Computed values

| Crystal | Space group | Case | Method | Remark | Specific surface energy [J/m²] | measured |
|---|---|---|---|---|---|---|
| MoVN2 | No. 164 | (10-10) slab, 7.2 Å film | DFT-LDA | doubtful: it includes the strain energy of another functional's geometry | 2.72 | - |
| Ni3S2 | R32 | (10-11) surface, 4.1 Å film | GGA-PBE | - | 0.72 | - |
| C54-titanium disilicide | - | (0 0 1) slab, 12.7 Å film | revPBE | doubtful: it includes the strain energy of another functional's geometry | 1.72 | - |
| VTiSi4 | No. 13 | (0 0 1) slab, 8.1 Å film | PET-OMat-S (machine-learned potential) | - | 2.32 | - |
| W3SiGe5 | No. 42 | (0 1 0) slab, 14.1 Å film | r2SCAN meta-GGA | doubtful: it includes the strain energy of another functional's geometry | 1.82 | - |
| W3Nb2 | No. 12 | (1 1 0) slab, 8.5 Å film | SevenNet-0 (machine-learned potential) | - | 3.33 | - |
| BiAlW | No. 107 | (1 0 0) slab, 3.5 Å film | GGA-PBE | doubtful: the cells may differ in a second way, such as a distortion that only some of them made, so their differences needn't come from the stated change | 1.30 | - |
| BaCO3 (barium carbonate) | No. 12 | (1 0 0) slab, 13.5 Å film | GGA-PBE | doubtful: it includes the strain energy of another functional's geometry | 0.32 | - |
| NiCrTe2 | No. 164 | (11-20) slab, 6.0 Å film | PET-OMat-S (machine-learned potential) | - | 0.50 | - |
| hcp La | P63/mmc | (10-10) surface, 6.3 Å film | r2SCAN meta-GGA | doubtful: it includes the strain energy of another functional's geometry | 0.77 | - |
| HfTiSi4 | P2/c | (001) surface, 6.3 Å film | GGA-PBEsol | - | 2.31 | - |
| hcp lead | No. 194 | (10-10) slab, 14.9 Å film | DFT-LDA | - | 0.46 | Pb (fcc, Fm-3m): mean surface energy 0.56 J/m² |
| chalcopyrite copper gallium diselenide | - | (1 1 0) slab, 5.9 Å film | SevenNet-l3i5 (machine-learned potential) | - | 0.32 | - |
| C14 Laves phase CaLi2 | P63/mmc | (10-10) surface, 15.9 Å film | GGA-PBEsol | - | 0.55 | - |
| Al2GaP3 | No. 44 | (1 0 0) slab, 3.9 Å film | GGA-PBEsol | - | 0.78 | - |
| Sr3Fe2O5 | Immm | (010) surface, 3.8 Å film | SevenNet-0 (machine-learned potential) | - | 0.85 | - |
| Al2ScLaO6 | No. 44 | (1 0 0) slab, 10.7 Å film | GGA-PBE | doubtful: the cells may differ in a second way, such as a distortion that only some of them made, so their differences needn't come from the stated change | 1.04 | - |
| ordered Sc0.5In0.25Ga0.25N | No. 123 | (1 1 0) slab, 9.0 Å film | DFT-LDA | doubtful: it includes the strain energy of another functional's geometry | 1.15 | - |
| CoZnAsBr | R3m | (11-20) surface, 5.3 Å film | GGA-PBEsol | - | 0.38 | - |
| PdRuSi2 | No. 4 | (0 0 1) slab, 9.4 Å film | optB86b-vdW | doubtful: it includes the strain energy of another functional's geometry | 2.04 | - |
| LiSbTe2 | No. 166 | (11-20) slab, 4.3 Å film | GGA-PBEsol | - | 0.26 | - |
| ordered Hf0.5Zr0.5N | No. 187 | (11-20) slab, 4.8 Å film | SevenNet-l3i5 (machine-learned potential) | - | 2.19 | - |
| ReVSi4 | No. 12 | (1 0 0) slab, 7.7 Å film | GGA-PBE | doubtful: it includes the strain energy of another functional's geometry | 2.42 | - |
| InSn | C2/m | (010) surface, 8.5 Å film | PET-OMat-S (machine-learned potential) | - | 0.28 | - |